compound, symmetry, system, method, result
HfZrO2Se2, Pmm2, at 4 GPa, HSE06@PBE, calculated electronic band gap 1.8 eV
MnFeCo4Ga2, P4/mmm, -, r2SCAN meta-GGA, lowest optical phonon frequency at Γ (imaginary shown as negative) 125.2 cm^-1